## amorphous Si3N4 with 4.3 NH2 and 4.3 NH per nm², tetrakis(dimethylamido)hafnium adsorbed on a full inhibitor layer of butyltrihydroxysilane (bound by Si(nBu)(OH)3 + NH2* → SiC4H11O3* + NH3; 3.4 per nm²), 1.16 nm² cell
r²SCAN+rVV10 results
remark: one patch of a glass that a learned potential made; the slab has a lower form
nearest-neighbour distance from the molecule's Hf to inhibitor H: 2.98 Å
precursor Hf height above the top non-hydrogen atom of the undisturbed layer: 1.5 Å
q_Bader of the adsorbed molecule: 0.02 e

## CF3COOH adsorbed on an amorphous Si2N2O surface terminated with 1.7 NH2, 3.4 OH and 3.4 NH groups per nm², coverage 0.85 per nm², reacted: 1 of its O on 1 Si, 1 of its C on 1 N, inserted into a surface bond, and in the surface 1 Si-N bond opened
RPBE-D3//r²SCAN+rVV10 results
remark: not checked against measurements; one small patch, and a learned potential made the glass; the surface is metastable, as it has a lower form; other products may be lower
reactive adsorption energy relative to the gas-phase molecule (negative = exothermic): -0.76 eV

## monoclinic zirconia [P2_1/c, no. 14], carbon dopant on an oxygen site, charge -1, spin 1/2, on the O site with 4 Zr at a mean 2.21 Å, about C1 symmetry, nucleus: Zr with 6 O at 2.10 to 2.25 Å and 1 C at 2.24 Å, 2.24 Å from the atom with the most spin
PBEsol on HSE06 geometries results
remark: this charge is never the stable one
⁹¹Zr quadrupole coupling constant CQ: 30.9 MHz
spin density integrated over the atom's Voronoi cell: 0.001 electrons

## α-cristobalite SiO2(101) with 4.9 single silanols per nm², etch step (*O)3SiBr + HF(g) + H2O(g) → (*O)2SiBrF + *OH + H2O(g) (HF breaking the Si-O back bond, with H2O as the proton's relay), 1.63 nm² cell
HSE06-D3(BJ)//r²SCAN+rVV10 results
remark: not checked against measurements; a better way to the gas may need less
energy required to desorb the volatile reaction product: 0.69 eV

## one Cu atom adsorbed on the Rh(111) slab with an applied equibiaxial tensile strain of 3%
RPBE results
remark: the same calculation in r2SCAN+rVV10 missed its lab check on metal adatoms; the program warned about an electronic state
ΔE_ads from the free atom (negative = exothermic): -2.610 eV

## gaseous Ru(CO)2(PH3), name: dicarbonyl(phosphine)ruthenium
CCSD(T)//ωB97X-D3(BJ) results
remark: not checked against measurements
vertical IE: 7.10 eV
adiabatic ionisation potential (AIP): 6.96 eV
vertical electron affinity (VEA): 1.01 eV
EA_adiab: 1.24 eV
anion vertical electron detachment energy (VEDE): 1.73 eV

## short-circuited Pt(001)/BaTiO3(001)/Pt(001) capacitor with a tetragonal P4mm film, 17 cation-containing layers, TiO2 facing the electrodes, film at -1% equibiaxial strain, face-centred cubic Pt strained into registry with it, atomically abrupt, monodomain
LDA on r²SCAN+rVV10 geometries results
remark: not checked against measurements; sensitive to the k-mesh; carriers spilled into the film in r2SCAN+rVV10, so barriers and fields reflect a pinned band edge, not the interface
out-of-plane electric field E_film (negative if opposed to the polarization P): -2.0 MV/cm

## NiAl (nickel monoaluminide) [Pm-3m, no. 221], interstitial nickel
DFT-r2SCAN results
remark: not checked against measurements
migration volume ΔVm: 0.3 Å³
Vineyard attempt frequency: 2.5 THz
magnitude of the imaginary frequency at the saddle point: 0.7 THz

## single W adatom on a (1×1) W monolayer on Mo(110)
DFT-PBEsol results
remark: not checked against measurements; the added element's arrangement is assumed
adatom migration barrier for hopping in the most favorable direction: 0.922 eV

## gas-phase dissociative electron attachment e⁻ + ReO(NMe2) → ReO + NMe2⁻
CCSD(T)//ωB97X-D3(BJ) results
remark: not checked against measurements; some of this molecule's thresholds have a large triples correction; a ground state's spin is unsure; lacks the spin-orbit correction
thermochemical threshold Eth(0 K): 3.38 eV

## fluorite-type cobalt disilicide, zirconium dopant on a cobalt site
DFT-r2SCAN results
remark: not checked against measurements
lowest principal elastic dipole moment (positive sign: defect expands the lattice): 9.5 eV
intermediate principal elastic dipole component (sign convention: positive = expansive): 27.7 eV
highest principal component of the elastic dipole tensor, P_max (positive for expansion of the host): 27.7 eV

## tetragonal (P42/nmc) ZrO2 with Ba on 3.12% of the cation sites and compensating vacancies on 1.56% of the O sites, clamped to the polar phase's (001) plane at -3% biaxial strain, in its own lowest orientation, one quasi-random Zr31BaO63 cell
r²SCAN+rVV10 results
effective coordination number of Ba: 7.3
d_mean(Ba), bond length: 2.560 Å
effective coordination number of Zr: 6.4
d_mean(Zr), bond length: 2.130 Å
effective coordination number of O: 3.2
d_mean(O), bond length: 2.132 Å